{"formula": "orthorhombic La2Rh4AgSn3", "sg": "C222, orthorhombic", "case": "point defect As(Sn) (8-fold site), sublattice concentration 1/9", "xc": "DFT (PBEsol)", "substitution energy [eV]": -0.26}
{"formula": "monoclinic TiSn3S4Se4", "sg": "Pm, monoclinic", "case": "point defect Bi(Sn) (site 3 of 3), sublattice concentration 1/6", "xc": "r2SCAN+D3(BJ)", "substitution energy [eV]": 1.28}